According to r2SCAN meta-GGA, Ga on the As site complexed with N at the As position in zinc-blende AsGa in F-43m, no. 216 (charge state -2, Cs symmetry) has a mean N–Ga distance over 3 neighbors of the defect N atom in a 64-site cell with one k-point of 2.062 Å and a net μ_spin of 0 μ_B.